According to WC, ZnPb3S2Te2 (space group P4/mmm) has a density of states within about 0.2 eV of the Fermi level of 0.248 states/eV per atom.
According to PET-OMat-S (machine-learned potential), ordered W0.5Mo0.5O3 (space group P4/mmm) has a lowest optical phonon at the zone centre (negative if imaginary) of -320.2 cm⁻¹.